[RPA@r2SCAN] ZrTiAg2In2 (space group P-4m2): mixing enthalpy with respect to F-43m ZrAgIn and F-43m TiAgIn = 11.21 meV per atom